First-principles data

Calculations on Zn4Be3Se3Te4 (No. 160) with PET-MAD-S 1.6 (machine-learned potential) (remark: without LO-TO splitting) yield a highest Γ-point phonon frequency of 523 1/cm. Calculations on cubic caesium silver bismuth chloride with evGW@r2SCAN yield a calculated band gap of 4.1 eV. When it is measured, the band gap is 2.77 eV (double perovskite). With GGA-PBEsol, we obtain for Hf10Si6C (No. 162) a V/N of 17 Å3/atom. Calculations on Ga3Al3Sb2PAs3 (Cm) with SCAN (remark: doubtful) yield an average electron effective mass of 0.22 mₑ.